Calculated properties

When SbPS₄ (C2) is calculated with r2SCAN+rVV10, the incompressibility is 26 GPa.